Simulation summary

Within r²SCAN+rVV10, Cs₂AgPmI₆ [P3̄m1] is found to have a me* (DOS) of 1.6 m_0, an effective DOS Nc (T = 300 K) of 5.1e+19 per cm³, an energy of the next conduction band above the lowest one of 0.33 eV, a hole effective mass of 1.7 m_0, a hole DOS mass mdh of 6.9 m_0 and an effective density of states for holes at T = 300 K of 4.6e+20 per cm³. Within r²SCAN+rVV10, thallium pentasulfide [P2₁2₁2₁] is found to have a me* (DOS) of 2.0 m_0, an effective DOS Nc (T = 300 K) of 7e+19 per cm³, an energy of the next conduction band above the lowest one of 0.05 eV, a hole effective mass of 2.6 m_0, a hole DOS mass mdh of 5.1 m_0 and an effective density of states for holes at T = 300 K of 2.9e+20 per cm³.